DFT results

HSE06@PBE gives orthorhombic BaSrZr$_{2}$O$_{6}$ (No. 44) a calculated energy gap of 5.4 eV. PBEsol predicts that monoclinic TiVRh (No. 13) (at p = 5 GPa) has a calculated energy gap of 0.0 eV. HSE06 predicts that Zr3V2C3N2 (I4/mmm) has a calculated energy gap of 0.0 eV. rev-vdW-DF2 gives SiS2 (I4/mcm) (on the lattice of SiSe2) a calculated energy gap of 2.7 eV.